DFT results

GGA-PBE predicts that FeMgY2O6 in P21/c has a formation energy of -2.7 eV/atom. r²SCAN gives KRbTe in P63/mmc a density of 3.50 g/cm³, an energy above competing phases of 26 meV/atom and a cohesive energy of 2.49 eV/atom.